Relaxed structures from a DFT study of interstitial H near the interface of HfO2/SiO2 on Si(001)

They can include metastable forms and reference structures, such as a clean host or a free molecule. Learned potentials proposed many of the starting structures, and made any amorphous part.

A periodic cell (H9Hf66O260Si244, net moment 1 μB), relaxed in HSE06:
579
Lattice="10.8885 10.8885 0 -10.8885 10.8885 0 1.0762 -0.3654 37.9438" pbc="T T T"
O -2.555 8.088 0.204
O -8.041 13.612 0.154
O 2.853 13.627 0.154
O -2.563 19.025 0.223
Si -1.409 9.235 0.263
Si -2.173 14.55 0.325
Si -6.849 14.718 0.288
Si 4.04 14.74 0.287
Si -1.409 20.162 0.264
Si 1.595 1.721 0.421
Si 2.018 7.045 0.372
Si -6.774 9.388 0.434
Si 4.087 9.412 0.43
Si 1.572 12.66 0.419
Si 2.019 17.937 0.374
Si -3.682 6.96 0.497
Si -3.688 17.892 0.509
Si -1.706 3.57 0.62
Si -3.439 12.559 0.586
Si 7.512 12.682 0.578
Si 0.256 8.131 1.549
Si 0.258 19.034 1.543
Si -8.058 10.938 1.626
Si 2.803 10.966 1.625
Si 3.042 5.453 1.712
Si -5.244 8.186 1.749
Si 5.624 8.219 1.748
Si -2.395 10.85 1.722
Si 8.494 10.908 1.716
Si -5.23 13.63 1.663
Si 5.676 13.665 1.66
Si 3.039 16.348 1.722
Si -2.576 5.378 1.806
Si -2.568 16.298 1.816
Si 0.106 2.76 1.857
Si 0.124 13.689 1.897
Si -1.098 6.787 2.998
Si -9.355 9.529 3
Si 1.519 9.542 2.994
Si 7.044 9.573 3.045
Si -6.628 12.258 2.995
Si 4.273 12.266 2.978
Si -1.068 17.674 3
Si 1.567 4.157 3.063
Si -6.538 6.799 3.129
Si 4.34 6.81 3.119
Si -3.85 9.549 3.063
Si -3.97 14.992 3.134
Si 1.593 15.049 3.094
Si -1.099 1.293 3.195
Si -3.962 4.102 3.16
Si -1.132 12.208 3.16
Si -2.536 2.706 4.437
Si 0.219 5.484 4.437
Si -7.969 8.189 4.385
Si -2.476 8.152 4.38
Si 2.907 8.197 4.378
Si -5.255 10.909 4.385
Si 5.636 10.915 4.38
Si -7.966 13.626 4.383
Si -2.552 13.608 4.426
Si 2.953 13.624 4.396
Si -2.475 19.043 4.36
Si -5.238 5.465 4.537
Si -10.629 10.832 4.493
Si 0.244 10.859 4.472
Si -5.248 16.354 4.518
Si 0.234 16.375 4.453
Si -1.152 4.089 5.769
Si 4.252 4.084 5.794
Si -3.826 6.828 5.808
Si 1.568 6.848 5.772
Si -6.598 9.54 5.761
Si -1.151 9.508 5.783
Si 4.287 9.543 5.751
Si -9.284 12.256 5.787
Si -3.907 12.255 5.772
Si 1.604 12.261 5.778
Si 6.985 12.251 5.777
Si -1.154 14.978 5.763
Si 4.268 14.971 5.814
Si -3.83 17.716 5.789
Si 1.58 17.737 5.786
Si -1.149 20.379 5.787
Si 0.213 2.725 7.128
Si 2.911 5.475 7.126
Si -5.223 8.188 7.135
Si 5.664 8.187 7.123
Si -2.525 10.89 7.105
Si 2.952 10.905 7.149
Si 8.366 10.881 7.105
Si -5.252 13.62 7.131
Si 0.214 13.617 7.124
Si 5.649 13.616 7.144
Si 2.918 16.36 7.137
Si -2.49 5.444 7.163
Si 0.209 8.166 7.153
Si -7.934 10.905 7.156
Si -2.494 16.336 7.154
Si 0.211 19.048 7.162
Si -1.172 1.358 8.467
Si -3.881 4.08 8.499
Si 1.562 4.116 8.479
Si -6.588 6.809 8.489
Si -1.141 6.812 8.526
Si 4.297 6.81 8.479
Si -9.315 9.53 8.493
Si -3.859 9.549 8.493
Si 1.574 9.53 8.489
Si 7.028 9.543 8.489
Si -6.573 12.269 8.515
Si -1.17 12.25 8.466
Si 4.314 12.266 8.514
Si -3.887 14.971 8.487
Si 1.562 15.003 8.482
Si -1.143 17.694 8.527
Si 2.954 2.786 9.827
Si 5.65 5.446 9.85
Si 2.955 8.181 9.847
Si 0.171 10.869 9.818
Si 11.059 10.868 9.821
Si -2.539 13.596 9.844
Si 2.954 13.672 9.828
Si -5.236 5.445 9.857
Si 0.213 5.445 9.874
Si -7.934 8.181 9.852
Si -2.52 8.179 9.868
Si 8.367 8.176 9.867
Si -5.193 10.914 9.86
Si 5.695 10.91 9.858
Si 8.353 13.592 9.851
Si 0.211 16.33 9.876
Si 1.564 1.381 11.061
Si 1.563 12.267 11.061
Si -1.199 4.086 11.184
Si -3.897 6.819 11.21
Si 1.588 6.822 11.206
Si 6.988 6.817 11.207
Si -6.53 9.535 11.188
Si 4.357 9.533 11.187
Si -1.202 14.973 11.184
Si 1.587 17.709 11.207
Si 4.317 4.107 11.259
Si -1.18 9.539 11.253
Si 9.707 9.538 11.253
Si -3.86 12.248 11.276
Si 7.027 12.244 11.277
Si 4.317 14.993 11.261
Si 0.177 2.655 12.42
Si -7.919 10.975 12.389
Si 2.97 10.974 12.389
Si 0.175 13.542 12.419
Si -2.548 5.464 12.56
Si 2.967 5.518 12.594
Si -5.204 8.182 12.622
Si 0.222 8.174 12.565
Si 5.684 8.181 12.622
Si -5.211 13.619 12.645
Si 5.677 13.618 12.646
Si -2.55 16.352 12.559
Si 2.966 16.406 12.595
Si 0.22 19.062 12.566
Si -2.556 10.85 12.685
Si 8.331 10.848 12.686
Si 1.533 4.045 13.693
Si -9.219 9.606 13.729
Si 1.67 9.605 13.729
Si 1.53 14.932 13.692
Si -1.157 6.818 13.915
Si -6.609 12.204 13.915
Si -1.101 12.211 13.912
Si 4.279 12.203 13.916
Si 9.788 12.212 13.911
Si -1.158 17.705 13.915
Si -6.635 6.924 14.036
Si 4.254 6.924 14.037
Si -3.876 15.013 14.009
Si 7.013 15.013 14.008
Si -3.882 9.48 14.139
Si 7.006 9.479 14.139
Si 0.044 16.068 15.05
Si 0.563 0.186 15.146
Si 2.621 2.521 15.053
Si 0.045 5.18 15.051
Si 0.563 11.074 15.147
Si 2.62 13.409 15.052
Si -2.163 2.969 15.168
Si -7.608 8.78 15.204
Si 3.28 8.78 15.205
Si -5.789 10.405 15.216
Si 5.099 10.404 15.217
Si -2.164 13.857 15.169
Si -5.033 5.769 15.3
Si 5.855 5.769 15.301
Si -2.645 7.846 15.453
Si 8.242 7.845 15.453
O 1.563 1.397 15.585
O -1.049 4.084 15.647
O 1.563 12.285 15.586
O -1.05 14.972 15.648
O -3.824 6.766 15.752
O 7.064 6.765 15.754
H 0.829 5.802 16.139
H 0.828 16.691 16.137
O 3.042 3.333 16.394
O 3.041 14.222 16.393
O 0.321 10.253 16.547
O -2.72 13.088 16.498
O 8.169 13.089 16.498
O 0.321 21.142 16.547
H -5.511 10.832 16.617
H 5.378 10.831 16.618
O 5.124 5.402 16.709
O 2.499 8.663 16.674
O 5.125 16.291 16.708
O 2.499 19.552 16.673
O -1.975 8.102 16.938
O -1.975 18.99 16.938
Si 1.293 9.372 17.521
Si 1.293 20.261 17.52
Si 2.58 3.394 17.941
Si 2.58 14.283 17.94
O -4.422 14.432 17.893
O 6.466 14.432 17.892
O -0.849 5.932 17.983
Si -3.031 13.614 17.995
Si 7.858 13.614 17.995
O -0.849 16.82 17.983
O 1.063 3.998 18.069
Si 5.311 4.648 18.114
O 1.063 14.887 18.069
Si 5.311 15.537 18.113
Si -1.095 7.52 18.182
O 0.342 8.259 18.206
Si -1.094 18.408 18.182
O 0.342 19.148 18.205
O -1.672 3.495 18.474
O -1.673 14.383 18.474
O 3.82 4.217 18.615
Si -0.393 4.51 18.634
O -8.23 12.802 18.557
O 2.658 12.802 18.556
O 3.82 15.106 18.614
Si -0.393 15.399 18.634
O -8.919 10.273 18.68
O 1.969 10.273 18.68
O -3.421 12.398 18.959
O 7.467 12.398 18.958
O -4.949 5.57 19.287
O 5.939 5.57 19.288
Si -8.829 11.662 19.512
Si 2.06 11.662 19.511
O -1.865 7.764 19.617
O -1.865 18.652 19.617
O 0.555 1.273 19.883
O 0.556 12.162 19.882
O -4.229 10.089 19.971
O 6.66 10.089 19.971
O -0.184 4.745 20.206
Si -3.36 11.446 20.248
Si 7.528 11.447 20.247
O -0.184 15.633 20.206
O -1.768 11.155 20.447
O 9.12 11.155 20.447
Si -4.516 5.198 20.804
Si -4.516 16.086 20.805
O -7.963 11.497 20.858
O 2.926 11.498 20.858
Si -0.504 1.041 21.052
O -3.076 4.545 21.089
Si -0.504 11.93 21.052
O -3.076 15.433 21.09
Si -1.694 7.999 21.215
Si -1.694 18.887 21.215
Hf -4.898 8.811 21.295
Hf 5.991 8.81 21.294
O -5.622 15.064 21.438
O 5.266 15.065 21.438
O -4.523 6.672 21.499
O 6.366 6.672 21.499
O -0.536 8.958 21.613
O -3.823 12.11 21.635
O 7.064 12.111 21.634
O -0.536 19.846 21.613
O 3.241 5.78 21.671
O 3.24 16.669 21.671
Hf -1.183 4.477 21.821
Hf -1.182 15.365 21.822
O -0.86 2.426 21.892
O -6.742 8.248 21.878
O 4.146 8.247 21.879
O -0.86 13.314 21.892
O -3.042 8.568 22.03
O 7.846 8.568 22.03
O -1.579 6.586 22.061
O -1.579 17.474 22.061
O 2.842 3.169 22.174
Si 3.877 4.39 22.197
O 1.552 7.724 22.151
O 2.841 14.058 22.174
Si 3.876 15.278 22.197
O 1.552 18.613 22.152
O 0.15 0.293 22.333
O 0.151 11.182 22.332
Si 3.011 7.209 22.372
Si 3.012 18.098 22.372
O -5.478 10.273 22.576
O 5.411 10.273 22.575
Hf -7.76 11.944 22.772
Hf 3.128 11.945 22.771
O 0.38 4.819 23.147
Hf 0.694 9.253 23.128
O 0.381 15.708 23.148
Hf 0.694 20.141 23.129
Hf -3.318 6.649 23.32
O -8.298 9.979 23.279
O 2.59 9.98 23.279
Hf -3.318 17.537 23.321
Hf -4.316 11.753 23.524
Hf 6.572 11.753 23.523
O -6.005 12.84 23.572
O 4.883 12.84 23.572
O 1.578 1.837 23.72
O 1.578 12.726 23.721
O -4.426 5.026 23.826
O -4.425 15.915 23.827
Hf -0.458 1.561 23.948
O 3.832 4.621 23.851
O -2.042 4.882 23.942
Hf -0.458 12.45 23.948
O 3.832 15.51 23.851
O -2.041 15.77 23.943
O 3.343 7.231 24.044
O -5.014 7.625 24.043
O 5.874 7.624 24.043
O -2.489 12.89 24.002
O 8.4 12.889 24.001
O 3.344 18.12 24.044
Hf -6.45 9.213 24.127
Hf 4.438 9.212 24.126
Hf 1.836 3.847 24.176
Hf 1.836 14.736 24.177
Hf -0.471 6.05 24.726
O 0.566 7.846 24.659
O -0.254 10.631 24.733
O 10.635 10.63 24.734
Hf -0.471 16.938 24.728
O 0.566 18.734 24.66
O -2.169 7.454 24.779
O -2.169 18.342 24.78
O -4.674 10.172 24.893
O 6.214 10.171 24.893
Hf 5.036 5.936 24.991
Hf -3.396 14.513 25.016
Hf 7.492 14.513 25.014
Hf 5.036 16.824 24.991
O -7.182 11.235 25.069
O 3.707 11.235 25.069
O 0.109 3.079 25.259
O 0.109 13.968 25.259
O 1.368 5.501 25.452
O -4.321 12.583 25.526
O 6.567 12.582 25.525
O 1.368 16.389 25.454
Hf -6.359 13.093 25.707
Hf 4.53 13.092 25.707
O 2.707 3.022 25.891
O 2.707 13.911 25.892
O -5.311 14.912 25.932
O 5.578 14.912 25.931
Hf 2.149 7.332 26.009
O -7.186 8.789 26.026
O 3.702 8.79 26.025
Hf 2.15 18.22 26.01
O -4.198 6.284 26.329
O 6.691 6.285 26.331
O 3.747 6.042 26.508
O -2.284 9.781 26.52
O 8.605 9.78 26.519
O 3.747 16.929 26.508
O -1.107 6.011 26.602
O -1.109 16.9 26.604
Hf -2.593 7.593 26.78
Hf 8.297 7.593 26.781
Hf -0.365 10.444 26.789
Hf 10.524 10.443 26.789
Hf -4.066 10.659 26.754
Hf 6.823 10.658 26.753
O 1.454 0.787 26.859
O -2.91 3.766 26.91
O 1.275 9.135 26.872
Hf -7.872 10.485 26.913
Hf 3.015 10.485 26.912
O 1.453 11.676 26.859
O -2.91 14.657 26.912
O 1.276 20.024 26.873
O -0.963 1.47 27.045
O -0.963 12.359 27.047
Hf 0.932 2.724 27.16
Hf 0.931 13.613 27.161
O -6.202 11.803 27.348
O 4.686 11.802 27.348
O -4.388 8.838 27.561
O 6.501 8.84 27.563
Hf -4.384 4.93 27.896
Hf -4.383 15.821 27.899
O -0.919 7.945 28.02
O -0.918 18.834 28.021
O 1.935 6.913 28.065
O 1.936 17.802 28.066
O -0.508 3.927 28.201
O -3.633 12.043 28.182
O 7.255 12.041 28.181
O -0.508 14.816 28.201
O 2.236 3.798 28.32
O 2.235 14.685 28.321
Hf -2.021 13.401 28.383
Hf 8.867 13.399 28.381
Hf 3.373 5.482 28.493
O -2.867 6.182 28.542
O -5.985 14.584 28.471
O 4.903 14.581 28.469
Hf 3.372 16.368 28.492
O -2.868 17.077 28.546
Hf -0.936 5.871 28.744
Hf -0.936 16.76 28.747
O -5.679 6.41 28.843
O 5.211 6.413 28.846
O -8.119 9.728 28.874
O 2.769 9.728 28.873
O -0.271 10.339 28.869
O 10.618 10.34 28.868
Hf 0.827 8.523 28.974
Hf 0.828 19.411 28.976
Hf -5.298 12.783 29.203
Hf 5.589 12.781 29.203
O 0.917 1.881 29.361
Hf -5.129 8.346 29.387
Hf 5.765 8.35 29.393
O 0.916 12.769 29.361
O -3.595 14.368 29.412
O 7.292 14.366 29.41
O -5.489 10.499 29.648
O 5.397 10.5 29.651
O -7.164 12.41 29.9
O 3.723 12.409 29.901
O 0.172 6.948 30.11
O 0.174 17.836 30.111
Hf 2.351 2.984 30.204
Hf 2.35 13.872 30.205
O -1.625 12.771 30.269
O 9.261 12.768 30.267
O 2.889 5.119 30.375
O -3.519 8.203 30.369
O 7.374 8.231 30.379
O 2.891 16.005 30.377
Hf -7.283 10.381 30.525
Hf 3.601 10.38 30.525
Hf -0.001 11.384 30.583
Hf 10.888 11.385 30.583
O -1.348 4.653 30.764
O -1.348 15.548 30.759
O -6.475 8.497 30.898
O 4.412 8.499 30.899
O 0.904 9.369 30.881
O 0.901 20.257 30.882
O -5.037 13.393 31.245
O 5.851 13.39 31.245
Hf -2.963 14.139 31.403
Hf 7.924 14.139 31.399
O 1.939 0.857 31.606
O 1.937 11.747 31.608
O 1.064 3.697 31.668
O 1.061 14.586 31.667
Si -3.177 8.413 31.93
Si 7.714 8.42 31.944
Si -0.305 4.503 31.977
Si -0.307 15.395 31.973
O 3.51 3.4 32.059
O -3.814 4.93 32.094
Hf 0.273 7.874 32.139
O 3.51 14.287 32.063
O -3.814 15.818 32.101
Hf 0.274 18.762 32.14
O -1.715 7.859 32.189
O -1.714 18.748 32.196
O 2.401 7.224 32.259
O -3.427 9.962 32.286
O 7.467 9.963 32.329
O -1.014 10.989 32.275
O 9.88 10.995 32.279
O 2.402 18.111 32.26
Hf 2.518 5.199 32.46
Si -6.063 13.495 32.513
Si 4.826 13.493 32.514
Hf 2.517 16.086 32.461
O 0.355 5.823 32.615
O -3.074 12.6 32.63
O 7.819 12.607 32.636
O 0.355 16.71 32.618
O -7.678 9.85 32.698
O 3.207 9.85 32.7
O -4.374 7.599 32.762
O 6.513 7.6 32.761
O 4.734 5.966 32.949
Si -2.486 11.136 32.915
Si 8.413 11.147 32.931
O -6.645 12.017 32.878
O 4.244 12.015 32.879
O 4.737 16.854 32.95
Hf -6.828 7.965 32.961
Hf 4.059 7.966 32.961
Si -8.152 11.37 32.994
Si 2.736 11.371 32.996
O -1.103 3.599 33.094
Si -4.504 5.951 33.101
Si 6.382 5.952 33.105
O -1.116 14.49 33.083
O 0.294 8.713 33.935
O -5.466 14.201 33.853
O 5.43 14.197 33.853
O 0.304 19.602 33.936
O 1.917 0.785 34.314
O 1.921 11.676 34.318
O 2.447 5.219 34.42
O 2.453 16.11 34.421
O -3.699 5.847 34.516
O -2.656 10.924 34.531
O -3.709 16.744 34.523
O 8.267 10.965 34.553
Si -0.905 14.315 34.741
Si -0.896 3.439 34.751
O 3.421 7.635 34.818
O 3.427 18.524 34.819
O 0.626 2.883 35.102
O 0.632 13.788 35.074
O -2.055 13.321 35.24
O -1.612 18.338 35.248
O 3.486 2.521 35.342
O -1.259 4.907 35.306
O -1.626 7.456 35.257
O 3.489 13.417 35.339
O 8.801 13.394 35.272
O -1.292 15.775 35.305
Si 2.452 6.469 35.439
Si -0.133 8.132 35.368
Si 1.955 12.849 35.446
Si -5.778 13.672 35.378
Si 5.113 13.678 35.381
Si 2.459 17.358 35.442
Si -0.124 19.022 35.368
Si 1.956 1.945 35.456
Si -2.406 6.058 35.487
O -4.685 12.456 35.504
O 6.206 12.461 35.522
Si -2.413 16.953 35.491
Si -3.081 12.096 35.555
Si 7.817 12.135 35.569
O 0.944 6.986 35.729
O 0.952 17.876 35.735
O -0.08 9.206 36.616
O -5.452 14.665 36.63
O 5.438 14.679 36.628
O -0.075 20.102 36.611
O 1.869 1.244 36.913
O 2.88 5.907 36.904
O 1.858 12.167 36.911
O 2.885 16.794 36.906
O -3.033 5.994 36.983
O -3.043 16.948 36.986
O -2.79 11.606 37.056
O 8.15 11.681 37.072
H -0.152 3.633 37.235
H -5.052 9.597 37.168
H 5.808 9.618 37.162
H 0.014 14.282 37.301
H -2.295 14.629 37.461
O -6.778 7.89 37.904
O 4.094 7.901 37.905
